Simulation summary

the polar Pca2₁ phase of HfO2 with 6.25 cat.% Nd and compensating vacancies on 1.56% of O sites ((111) film, 0% epitaxial strain, one Hf30Nd2O63 SQS supercell) was studied in LDA (remark: not checked against measurements), where its mean static permittivity (at fixed strain) equals 21.7, its static permittivity normal to the film (at fixed strain) equals 21.7, its mean optical permittivity equals 5.12, its static permittivity along the long axis a (at fixed strain) equals 19.3, its static permittivity along b (at fixed strain) equals 23.5 and its static permittivity along the polar axis c (at fixed strain) equals 22.4.
a rutile (TiO2)_12 cell with Sc occupying 3 of the Ti sites and 1 of the interstitial sites (lowest-energy configuration found, relaxed to zero stress, space group P1, ideal rutile axes with a ≤ b, single domain at 0 K and constant strain) was studied in PBEsol (remark: the same calculation in r2SCAN+rVV10 missed its lab check; the rutile cell can't hold a distortion that may lower it; undoped rutile TiO2 comes out much too soft), where its mean static permittivity equals 56.0, its static permittivity along a equals 40.2, its static permittivity along b equals 48.8 and its static permittivity along c equals 78.9.
Within r2SCAN, tetragonal (P42/nmc) Hf0.5Zr0.5O2 with Sr on 9.38% of the cation sites and compensating vacancies on 4.69% of the O sites (stress-free, one quasi-random Zr15Hf14Sr3O61 cell) (remark: the same calculation in r2SCAN+rVV10 missed its lab check; the tetragonal cell is distorted, and is tetragonal only on average; the cell is held, and may deform if free; nearer to cubic than to tetragonal) is found to have a mean static permittivity (at fixed strain) of 31.3, a lowest principal static permittivity (at fixed strain) of 24.7, a middle principal static permittivity (at fixed strain) of 31.5 and a highest principal static permittivity (at fixed strain) of 37.6.
anatase TiO2:Ce (1 Ce_Ti per 8 f.u.) (stress-free, space group Cm, the ideal anatase cell's axes a ≤ b, single domain at 0 K and fixed strain) was studied in PBEsol (remark: the same calculation in r2SCAN+rVV10 missed its lab check; a very soft mode makes the permittivity uncertain along one axis; functionals give different space groups; the cell is polar, so this may be a frozen ferroelectric's response), where its mean static permittivity equals 147, its static permittivity along a equals 225, its static permittivity along b equals 187 and its static permittivity along c equals 27.3.
Within r2SCAN, monoclinic (P21/c) ZrO2 with Gd on 6.25% of the cation sites and compensating vacancies on 1.56% of the O sites (clamped to the polar phase's (001) plane at -1% biaxial strain, in its own lowest orientation, one quasi-random Zr30Gd2O63 cell) (remark: not checked against measurements) is found to have a mean static permittivity (at fixed strain) of 19.2, a static permittivity normal to the film (at fixed strain, with its long axis along the film's normal and its twofold axis in the film's plane) of 16.6, a mean optical permittivity of 4.79, a lowest principal static permittivity (at fixed strain) of 16.3, a middle principal static permittivity (at fixed strain) of 20.3 and a highest principal static permittivity (at fixed strain) of 21.1.
Within r2SCAN+rVV10, monoclinic HfO2, space group P21/c, with In on 12.5% and Ta on 12.5% of cation sites (zero stress, one Hf24In4Ta4O64 special quasirandom structure (SQS)) is found to have a mean static permittivity (at fixed strain) of 18.2, a lowest principal static permittivity (at fixed strain) of 14.8, a middle principal static permittivity (at fixed strain) of 19.3 and a highest principal static permittivity (at fixed strain) of 20.6.
ZrO2 with the monoclinic P21/c structure, Ca acceptors on 6.25% of the cation sublattice, O-site vacancies (3.12%) providing charge compensation (zero stress, one Zr30Ca2O62 special quasirandom structure (SQS)) was studied in LDA, where its mean static permittivity (at fixed strain) equals 18.9, its lowest principal static permittivity (at fixed strain) equals 16.2, its middle principal static permittivity (at fixed strain) equals 19.6 and its highest principal static permittivity (at fixed strain) equals 20.8.
tetragonal (P42/nmc) HfO2:Ca with Ca at a cation-site fraction of 3.12% and compensating V_O at an O-site fraction of 1.56% (zero stress, one Hf31CaO63 special quasirandom structure (SQS)) was studied in LDA (remark: the same calculation in r2SCAN+rVV10 missed its lab check; linear only in small fields; functionals disagree widely), where its mean static permittivity (at fixed strain) equals 58.1, its lowest principal static permittivity (at fixed strain) equals 20.0, its middle principal static permittivity (at fixed strain) equals 66.6 and its highest principal static permittivity (at fixed strain) equals 87.9.
Within r2SCAN+rVV10, cerium-doped tetragonal-phase ZrO2 (P42/nmc), doping level 6.25% of cation sites (+1% biaxial strain relative to the polar phase's (001) plane, lowest-energy orientation for this phase, one Zr30Ce2O64 SQS cell) (remark: this method missed its lab check) is found to have a mean static permittivity (at fixed strain) of 62.7, a static permittivity normal to the film (at fixed strain, with its fourfold axis in the film's plane) of 80.1, a lowest principal static permittivity (at fixed strain) of 18.8, a middle principal static permittivity (at fixed strain) of 80.0 and a highest principal static permittivity (at fixed strain) of 89.3.
Within r2SCAN, monoclinic HfO2, space group P21/c, with Lu on 3.12% and Ta on 3.12% of cation sites (zero stress, one Hf30LuTaO64 special quasirandom structure (SQS)) is found to have a mean static permittivity (at fixed strain) of 17.9, a lowest principal static permittivity (at fixed strain) of 14.7, a middle principal static permittivity (at fixed strain) of 18.5 and a highest principal static permittivity (at fixed strain) of 20.4.
anatase TiO2:Si (4 Si_Ti per 8 f.u.) (space group P2221, single quasi-random configuration, referred to ideal anatase axes with a ≤ b, one domain at 0 K, cell clamped at its stress-free size and shape) was studied in PBEsol (remark: the same calculation in r2SCAN+rVV10 missed its lab check), where its mean static permittivity equals 19.4, its static permittivity along a equals 21.9, its static permittivity along b equals 21.9 and its static permittivity along c equals 14.5.
Sc,H-codoped polar orthorhombic HfO2 (Pca2₁) with Sc on 3.12% of cation sites and H on 1.56% of anion sites (zero stress, one Hf31ScO63H special quasirandom structure (SQS)) was studied in r2SCAN, where its mean static permittivity (at fixed strain) equals 21.4, its static permittivity along the long axis a (at fixed strain) equals 19.0, its static permittivity along b (at fixed strain) equals 23.1 and its static permittivity along the polar axis c (at fixed strain) equals 22.1.